crystal  system  functional  remark  bond distance R(C–H) [Å]  bond distance R(C–N) [Å]  C–C bond length [Å]  height above the topmost non-hydrogen atom of the adsorbate-free surface [Å]
α-quartz SiO2(0001) with 9.7 geminal silanols per nm²  C atom (in C3H10N, which has no bond to the surface; bonded to 2 H, N and C) of reacted HNEtMe (turned into C3H10N (with H from the slab, with no bond to the surface)), coverage 0.70 per nm²  r2SCAN+rVV10  other products may be lower  1.09  1.48  1.52  2.9